First-principles data

formula & case & functional & remark & result \\
\hline
Si & (Zn_Si + Te_Si) complex, charge +1, spin 1/2, about Cs symmetry, nucleus: Zn with 3 Si at 2.32 to 2.39 Å and 1 Te at 2.69 Å, part of the defect, 2.39 Å from the atom with the most spin & r2SCAN on HSE06 geometries & probably depends on the cell's size; the isotropic part lacks core polarization & isotropic ⁶⁷Zn hyperfine coupling a -12.5 MHz; axial ⁶⁷Zn hyperfine coupling b (A∥ = a + 2b) 7.92 MHz \\
gas-phase reaction Al(CH3)2Cl + HBr → Al(CH3)2Br + HCl & - & transition-state theory with Eckart tunneling on PW6B95-D3(BJ)//ωB97X-D3(BJ) & the same calculation in ωB97M-V missed its lab check on rates; overstated, as the saddle lies below the reactants & log10 of the rate constant in cm³ molecule⁻¹ s⁻¹ (100 °C, high-pressure limit) -11.9; log10 of the rate constant in cm³ molecule⁻¹ s⁻¹ (200 °C, high-pressure limit) -12.2; log10 of the rate constant in cm³ molecule⁻¹ s⁻¹ (300 °C, high-pressure limit) -12.3; log10 of the rate constant in cm³ molecule⁻¹ s⁻¹ (400 °C, high-pressure limit) -12.4 \\